Calculated properties

formula & symmetry & method & formation energy [eV/atom] \\
\hline
TiNb$_2$Zn & #123 & DFT (r2SCAN) & -0.07 \\
La2NiRh4Sb3 & P-4m2 & DFT (r2SCAN) & -0.81 \\
Sc$_3$CuO & #221 & DFT (r2SCAN) & -1.37 \\
Y$_3$Fe$_6$Al$_2$ & #229 & DFT (r2SCAN) & -0.10 \\